ωB97M-V//PBE0-D3(BJ) run on gas-phase reaction Al(CH2CHCH2)(N(CH3)2)2 → Al(N(CH3)2)2 + CH2CHCH2 (remark: not checked against measurements) finished: ΔH_298K of reaction = 296.5 kJ/mol
ωB97M(2)//PBE0-D3(BJ) run on gas-phase reaction Al(CH3CH(CH2)CH3)2(acac) → Al(CH3C(O)CHC(CH2)O)(CH3CH(CH2)CH3) + CH3CH(CH3)CH3, acac: acetylacetonate (remark: not checked against measurements) finished: ΔH_298K of reaction = 91.6 kJ/mol
PBE0-D3(BJ) run on gas-phase reaction SiH2Br2 + H2O → SiH2Br(OH) + HBr finished: ΔH_298K for the reaction = -3.8 kJ/mol, ΔrS(298 K, 1 bar) = 7 J/(mol K)
CCSD(T)//PBE0-D3(BJ) run on gas-phase reaction SiCl2I2 → SiCl2I + I finished: ΔH_298K of reaction = 289.5 kJ/mol
r2SCAN-D4//PBE0-D3(BJ) run on the gas-phase reaction TaCp(CO)4 → Ta(CO)4 + Cp (remark: not checked against measurements) finished: ΔH_298K of reaction = 485.4 kJ/mol
optB88-vdW//PBE0-D3(BJ) run on gas-phase reaction WO2I2 → WOI2 + O (remark: not checked against measurements) finished: ΔH_298K of reaction = 727.9 kJ/mol
ωB97M-V//PBE0-D3(BJ) run on gas-phase reaction cyclo[C(CH2CH3)(SiCl3)CHCHCHCH] → cyclo[C(SiCl3)CHCHCHCH] + C2H5 finished: ΔH_298K of reaction = 295.4 kJ/mol
r2SCAN-D4//ωB97X-D3(BJ) run on gas-phase reaction WF6 + Si(OH)(CH3)(OSiH3)2 → W(OSi(CH3)(OSiH3)2)F5 + HF, second reactant: a molecular model of a silanol beside a methyl; surface modeled: a low-k organosilicate (remark: not checked against measurements) finished: 298 K reaction enthalpy = -13.2 kJ/mol
ωB97M-V//ωB97X-D3(BJ) run on TiCl3 + SiH3Cl abstraction channel of the gas-phase TiCl4 + SiH3 reaction (remark: this method missed its lab check on transition metals' reaction enthalpies) finished: 298 K reaction enthalpy = -115.8 kJ/mol, Gibbs free energy of the products relative to the reactants at 100 °C and 1 bar = -122.0 kJ/mol, Gibbs free energy of the products relative to the reactants at 200 °C and 1 bar = -123.2 kJ/mol, Gibbs free energy of the products relative to the reactants at 300 °C and 1 bar = -124.3 kJ/mol, Gibbs free energy of the products relative to the reactants at 400 °C and 1 bar = -125.3 kJ/mol
RPBE//PBE0-D3(BJ) run on the gas-phase reaction CH3CHCH2 → CH2CH + CH3 (remark: not checked against measurements) finished: ΔH_298K of reaction = 387.6 kJ/mol
ωB97M-V//ωB97X-D3(BJ) run on homogeneous gas-phase protolytic reaction between HfF4 and HI producing HfF3I and HF (remark: this method missed its lab check on transition metals' reaction enthalpies) finished: 298 K reaction enthalpy = 41.4 kJ/mol, Gibbs free energy of the products relative to the reactants at 100 °C and 1 bar = 38.8 kJ/mol, Gibbs free energy of the products relative to the reactants at 200 °C and 1 bar = 38.4 kJ/mol, Gibbs free energy of the products relative to the reactants at 300 °C and 1 bar = 38.0 kJ/mol, Gibbs free energy of the products relative to the reactants at 400 °C and 1 bar = 37.6 kJ/mol
r2SCAN-D4//PBE0-D3(BJ) run on the gas-phase reaction Ba(NEtMe)2 → Ba(NHMe)(NEtMe) + C2H4 (remark: not checked against measurements) finished: ΔH_298K for the reaction = 88.6 kJ/mol
PBE0-D3(BJ) run on gas-phase reaction Sc(OEt)3 → Sc(OH)(OEt)2 + C2H4 (remark: not checked against measurements) finished: ΔH_298K for the reaction = 74.4 kJ/mol, ΔrS(298 K, 1 bar) = 161 J/(mol K)
PW6B95-D3(BJ)//ωB97X-D3(BJ) run on gas-phase oxidative addition Ru(Me-amd)2(CO) + HCl → RuH(Me-amd)2Cl(CO), Me-amd: N,N'-dimethylacetamidinate (remark: the same calculation in ωB97M-V missed its lab check on transition metals' reaction enthalpies; a species has a lower, rearranged form) finished: 298 K reaction enthalpy = -59.2 kJ/mol
ωB97M-V//PBE0-D3(BJ) run on the gas-phase reaction AlH2(CH3) → AlH + CH4 (remark: not checked against measurements) finished: ΔH_298K of reaction = 107.8 kJ/mol
PBE0-D3(BJ) run on gas-phase reaction BMe2(vinyl) → BHMe2 + C2H2 (remark: not checked against measurements) finished: ΔH_298K for the reaction = 219.8 kJ/mol, ΔrS(298 K, 1 bar) = 145 J/(mol K)
PW6B95-D3(BJ)//ωB97X-D3(BJ) run on gas-phase reaction Hf(CH3)2Cp2 + SiH3OH → Hf(OSiH3)(CH3)Cp2 + CH4, second reactant: a molecular model of a lone silanol, in its smallest model; surface modeled: silica (remark: not checked against measurements) finished: 298 K reaction enthalpy = -197.9 kJ/mol
r2SCAN+rVV10//PBE0-D3(BJ) run on gas-phase reaction AlH2(iPr-amd) → AlH2 + iPr-amd, iPr-amd: N,N'-diisopropylacetamidinate (remark: not checked against measurements) finished: ΔH_298K of reaction = 487.9 kJ/mol
PW6B95-D3(BJ)//ωB97X-D3(BJ) run on vapor-phase conversion of InF3 and Zn(C2H5)2 into In(C2H5)F2 and Zn(C2H5)F by exchange of ligands (remark: not checked against measurements) finished: 298 K reaction enthalpy = -88.8 kJ/mol
PW6B95-D3(BJ)//ωB97X-D3(BJ) run on addition channel of the gas-phase MoO2Br2 + N2H4 reaction leading to MoO(NH2NH)(OH)Br2 (remark: not checked against measurements) finished: 298 K reaction enthalpy = -48.0 kJ/mol
ωB97M(2)//PBE0-D3(BJ) run on gas-phase reaction Rh(Me-amd)(CO)2 + H2 → RhH(CO)2 + HMe-amd, Me-amd: N,N'-dimethylacetamidinato (remark: not checked against measurements) finished: ΔH_298K for the reaction = 143.4 kJ/mol
ωB97M(2)//PBE0-D3(BJ) run on gas-phase reaction IrCl(CO)3 → Ir(CO)3 + Cl (remark: not checked against measurements) finished: ΔH_298K of reaction = 396.6 kJ/mol
r2SCAN-D4//PBE0-D3(BJ) run on gas-phase reaction CH2CHNCH2 → CH2CH + CH2N (remark: not checked against measurements) finished: ΔH_298K of reaction = 341.7 kJ/mol
PW6B95-D3(BJ)//ωB97X-D3(BJ) run on gas-phase reaction HF + SiH(OSiH3)3 → H2 + SiF(OSiH3)3, second reactant: a molecular model of a hydride; surface modeled: silica (remark: not checked against measurements) finished: 298 K reaction enthalpy = -144.8 kJ/mol